## Sr6ZnAl in I4/mmm
DFT (r2SCAN) results
D(EF): 0.54 per eV per atom
band value of the electronic specific heat coefficient: 10.24 mJ/(mol K²)

## CrNi3Rh2 in C2/m
DFT (r2SCAN) results
energy above hull (E_hull): 106 meV/atom
cohesive energy of the solid: 4.69 eV per atom
D(EF): 1.23 per eV per atom
band value of the electronic specific heat coefficient: 17.34 mJ/(mol K²)
crystal density: 9.88 g cm⁻³

## Ni2Rh4IrPt2 in C2/m
r2SCAN + SOC results
Ni orbital moment for magnetization along [0.68 0 1]: 0.044 μB
Ir orbital moment for magnetization along [0.68 0 1]: 0.009 μB
Pt orbital moment for magnetization along [0.68 0 1]: 0.041 μB
Ni orbital moment for magnetization along [−0.31 0 1]: 0.049 μB
Ir orbital moment for magnetization along [−0.31 0 1]: 0.000 μB
Pt orbital moment for magnetization along [−0.31 0 1]: 0.050 μB

## Ba8IrIn2 in C2/m
DFT (r2SCAN) results
electric field gradient Vzz at Ir: -18.7 ×10²¹ V/m²
electric field gradient asymmetry η at the iridium nucleus: 0.36
modulus of the iridium nuclear quadrupole coupling e²Qq/h: 370 MHz
highest ν_NQR(Ir): 189 MHz
electric field gradient Vzz at In: 4.69 ×10²¹ V/m²